LiBaSF in P4/nmm by r2SCAN shifted to the HSE06 gap => index of refraction at 589 nm for light polarized perpendicular to the c-axis 1.97, c-axis refractive index at 589 nm 1.94
Ba2PrRuO6 (barium praseodymium ruthenium oxide) in #12 by r2SCAN shifted to the HSE06 gap => refractive index along the b axis at 589 nm 2.35, c-axis refractive index at 589 nm 2.36, refractive index along a* (λ = 589 nm) 2.40
Li2Mn3GaO8 (lithium manganese gallium oxide) in #12 by r2SCAN+U shifted to the HSE06 gap => refractive index for 589 nm light polarised at an angle of 14° to the a-axis 2.17, refractive index at 589 nm at 47° to the c axis 2.27, refractive index along the b axis at 589 nm 2.35
K2NiF4-type Ca2SiO4 by r2SCAN shifted to the HSE06 gap => index of refraction at 589 nm for light polarized perpendicular to the c-axis 1.83, c-axis refractive index at 589 nm 1.84; vs experiment: Ca2SiO4 (phase not stated): refractive index = 1.738 (at 589 nm, along c, uniaxial positive form); Ca2SiO4 (α, P63/mmc): refractive index = 1.724 (at 589 nm, in the basal plane)
HgAu2O4 in I41/a by r2SCAN shifted to the HSE06 gap => index of refraction at 589 nm for light polarized perpendicular to the c-axis 2.76, c-axis refractive index at 589 nm 2.94
KCmGeS4 in P21 by r2SCAN+rVV10 shifted to the HSE06 gap => refractive index at 589 nm approximately along c* 2.27, refractive index along the b axis at 589 nm 2.34, refractive index for 589 nm light polarised at an angle of 4° to the a-axis 2.40
Cs-Al-Bi compound Cs3Al2Bi3 in #11 by r2SCAN shifted to the HSE06 gap with spin–orbit coupling => refractive index along a* (λ = 589 nm) 3.40, c-axis refractive index at 589 nm 3.65, refractive index along the b axis at 589 nm 3.75
KPb2IO6 in #14 by r2SCAN shifted to the HSE06 gap => refractive index along the b axis at 589 nm 2.07, refractive index at 589 nm approximately along c* 2.07, refractive index for 589 nm light polarised at an angle of 9° to the a-axis 2.11
TlAgPb2Cl6 (thallium silver lead chloride) in #146 by r2SCAN shifted to the HSE06 gap with spin–orbit coupling => index of refraction at 589 nm for light polarized perpendicular to the c-axis 2.18, c-axis refractive index at 589 nm 2.12
CaGa2S4 (calcium gallium sulfide) in #66 by r2SCAN shifted to the HSE06 gap => refractive index n_a at 589 nm 2.47, refractive index along the b axis at 589 nm 2.29, c-axis refractive index at 589 nm 2.29
Li3AlGeO5 in #33 by r2SCAN shifted to the HSE06 gap => refractive index n_a at 589 nm 1.66, refractive index along the b axis at 589 nm 1.65, c-axis refractive index at 589 nm 1.66
RbTaSBr4 in C2 by r2SCAN+rVV10 shifted to the HSE06 gap => refractive index for 589 nm light polarised at an angle of 50° to the a-axis 2.18, refractive index at 589 nm at 30° to the c axis 2.22, refractive index along the b axis at 589 nm 2.33
SrPbMo2O8 (strontium lead molybdenum oxide) in #119 by r2SCAN shifted to the HSE06 gap => index of refraction at 589 nm for light polarized perpendicular to the c-axis 2.00, c-axis refractive index at 589 nm 2.14
V3WSe8 (vanadium tungsten selenide) in #8 by r2SCAN+rVV10 shifted to the HSE06 gap => refractive index along a* (λ = 589 nm) 3.54, c-axis refractive index at 589 nm 3.90, refractive index along the b axis at 589 nm 4.24
Y2MgSnO6 in R3 by r2SCAN shifted to the HSE06 gap => index of refraction at 589 nm for light polarized perpendicular to the c-axis 1.94, c-axis refractive index at 589 nm 1.90
C15H12F3N3 in #2 by r2SCAN+rVV10 shifted to the HSE06 gap => refractive index for 589 nm light polarised at an angle of 44° to the a-axis 1.53, principal refractive index at 589 nm (56° from b) 1.87, principal refractive index at 589 nm (43° from b) 2.35